Simulation summary

Hf3Mo3AsP2 (P-62m) was studied in r2SCAN, where its imaginary dielectric function ε2 (interband only) at 0.5 eV equals 28, its imaginary dielectric function ε2 (interband only) at 0.75 eV equals 25, its imaginary dielectric function ε2 (interband only) at 1 eV equals 18, its imaginary dielectric function ε2 (interband only) at 1.25 eV equals 16, its imaginary dielectric function ε2 (interband only) at 1.5 eV equals 16 and its imaginary dielectric function ε2 (interband only) at 2 eV equals 25.
Ti4C3S (#194) was studied in r2SCAN, where its CIE 1976 lightness equals 71, its CIELAB a* equals 4, its CIELAB b* (+ yellow, − blue) equals -2 and its C* (CIELAB color) equals 4.
MnNaRb3Cl6 (#166) was studied in r2SCAN+U+rVV10, where its electron effective mass equals 0.47 m₀.
Within r2SCAN, Pb4Th5 (#193) is found to have a volume-normalised absorption cross-section of a small spherical particle in water over 400–700 nm of 14 μm²/μm³ and a volume-normalised absorption cross-section of a small spherical particle in water over 700–1350 nm of 4.3 μm²/μm³.